Computed values

At the r²SCAN+rVV10 shifted to the HSE06 gap level, K3TlI4 (I4/mmm) shows a refractive index at 589 nm (across c) of 2.00 and a refractive index at 589 nm (along c) of 1.95.
According to r²SCAN+rVV10 shifted to the HSE06 gap, TlAcI (P-3m1) has a refractive index at 589 nm (across c) of 3.18 and a refractive index at 589 nm (along c) of 3.79.
At the r²SCAN+U shifted to the HSE06 gap level, VYF7 (P21/c) shows a refractive index at 589 nm (along b) of 1.56, a refractive index at 589 nm (at 5° from c) of 1.56 and a refractive index at 589 nm (nearly perpendicular to the bc plane) of 1.62.
According to r²SCAN+rVV10 shifted to the HSE06 gap, C2H6CuISe (P21/c) has a refractive index at 589 nm (along c) of 1.98, a refractive index at 589 nm (along b) of 1.99 and a refractive index at 589 nm (along a) of 2.02.
According to r²SCAN+rVV10 shifted to the HSE06 gap, Sr3SbAs (P21/c) has a refractive index at 589 nm (nearly perpendicular to the ab plane) of 3.74, a refractive index at 589 nm (along b) of 3.85 and a refractive index at 589 nm (at 7° from a) of 4.02.
At the r²SCAN+rVV10 shifted to the HSE06 gap level, C9H8BrIOSe (P21) shows a refractive index at 589 nm (along b) of 1.71, a refractive index at 589 nm (at 37° from c) of 1.92 and a refractive index at 589 nm (at 18° from a) of 2.20.
At the r²SCAN shifted to the HSE06 gap level, CsKH6TeO10S (P21/c) shows a refractive index at 589 nm (along b) of 1.58, a refractive index at 589 nm (at 17° from c) of 1.58 and a refractive index at 589 nm (at 19° from a) of 1.59.
According to r²SCAN shifted to the HSE06 gap, Nd4Ge3S12 (R3c) has a refractive index at 589 nm (across c) of 2.69 and a refractive index at 589 nm (along c) of 2.70.
According to r²SCAN shifted to the HSE06 gap, PbLuAuS3 (Cmcm) has a refractive index at 589 nm (along a) of 3.13, a refractive index at 589 nm (along b) of 3.47 and a refractive index at 589 nm (along c) of 3.34.
At the r²SCAN shifted to the HSE06 gap level, lanthanum pyrosilicate (P1) shows a refractive index at 589 nm (at 19° from b) of 1.81, a refractive index at 589 nm (at 33° from c) of 1.81 and a refractive index at 589 nm (at 28° from a) of 1.84.
According to r²SCAN shifted to the HSE06 gap, CaZn2O10P2 (C2/c) has a refractive index at 589 nm (at 32° from c) of 1.58, a refractive index at 589 nm (at 51° from a) of 1.61 and a refractive index at 589 nm (along b) of 1.61.
According to r²SCAN+rVV10 shifted to the HSE06 gap, Y2Se2S (C2/m) has a refractive index at 589 nm (nearly perpendicular to the ab plane) of 2.60, a refractive index at 589 nm (at 8° from a) of 2.65 and a refractive index at 589 nm (along b) of 2.69.
According to r²SCAN shifted to the HSE06 gap, SnNaClF2 (P21/m) has a refractive index at 589 nm (at 39° from a) of 1.76, a refractive index at 589 nm (along b) of 1.89 and a refractive index at 589 nm (at 29° from c) of 1.89.
According to r²SCAN+rVV10 shifted to the HSE06 gap, SrSn4Se6 (P1) has a refractive index at 589 nm (at 19° from b) of 3.58, a refractive index at 589 nm (at 7° from a) of 3.82 and a refractive index at 589 nm (nearly perpendicular to the ab plane) of 4.58.
At the r²SCAN+U shifted to the HSE06 gap level, V2Y2O7 (P-1) shows a refractive index at 589 nm (at 32° from a) of 1.90, a refractive index at 589 nm (at 52° from c) of 2.10 and a refractive index at 589 nm (at 35° from b) of 2.22.
According to r²SCAN shifted to the HSE06 gap, Li2GaAlSi2O8·2H2O (P21) has a refractive index at 589 nm (at 9° from c) of 1.53, a refractive index at 589 nm (nearly perpendicular to the bc plane) of 1.53 and a refractive index at 589 nm (along b) of 1.55.